Simulation summary

MgCdPI (P3m1) | PBEsol+D3(BJ) | E_f: -0.5 eV/atom
Cd4Zn2Se3Te3 (Cm) | Stillinger-Weber (force field) | mean atomic volume: 29 Å3/atom
Na2TiF6 (P-3m1) | PBE (remark: doubtful: the cell is unstable against strain in DFT) | C11: 57.14 GPa | C12: 18.57 GPa | C13: 11.91 GPa | C33: 51.64 GPa | C44: -8.22 GPa
In4P2AsSb (P-4m2) | PBEsol | E_f: -0.1 eV/atom
Mg2ZrGeO6 (R3) | SevenNet-0 (machine-learned potential) | mean atomic volume: 11 Å3/atom
InGa2P3 (I-4m2), -1.2% uniaxial strain along [100] | r2SCAN | minimum optical phonon frequency ω_min at the Γ point (imaginary modes negative): 76.65 1/cm | relative permittivity ε_r (electronic contribution, averaged over directions): 9.496 | n_∞ (orientational average): 3.082
PbZrO3 (Amm2), +0.8% biaxial strain in the (001) plane | LAK | calculated smallest direct gap: 3.459 eV
RuNbO4 (Cmmm), +2.4% biaxial strain in the (100) plane | LAK | density of states within about 0.2 eV of the Fermi energy: 0.303 states/eV per atom | spin polarisation in the vicinity of the Fermi level: -70.76 % | largest local spin magnetic moment μ_spin: 0.809 μB
MgZn2O3 (I-4m2), -0.5% biaxial strain in the (100) plane | PET-MAD-S 1.6 (machine-learned potential) | strain energy per atom: 0.446 meV/atom | average in-plane normal stress (+ tensile, − compressive): -1.175 GPa
VSe2, two-dimensional structure, +2% biaxial strain in its plane | rSCAN | net magnetic moment μ: 0.3 μ_B/atom
Pb2SnTiO6 (P4mm), +1.2% uniaxial strain along [110] | PBE | mean atomic volume: 14 Å3/atom
CoMo3 (Immm) | PBEsol (remark: not the ground state) | calculated density: 10.13 g/cm3 | average nearest-neighbour interatomic distance: 2.607 Å | unit cell dimension a: 3.154 Å | cell parameter along the b axis: 4.291 Å | unit-cell edge length c: 8.401 Å | average Co-site bond length (8 nearest neighbors): 2.664 Å